Calculations on GdNaSe$_{2}$ [R$\bar{3}$m, rhombohedral] (-1.6% biaxial strain in the (0001) plane) with PBEsol0 yield a calculated band gap of 2.76 eV.

Calculations on NiZrSi$_{4}$ [R$\bar{3}$m, rhombohedral] (on the lattice of TiNiSi4) with r2SCAN meta-GGA yield a calculated band gap of 0.00 eV.

Calculations on SnInBr$_{3}$ [C2/m, monoclinic] with DFT-LDA yield a calculated band gap of 1.75 eV.

Calculations on CrW$_{5}$ [P4/mmm, tetragonal] (on the lattice of V5Cr) with OFR2 yield a calculated band gap of 0.00 eV.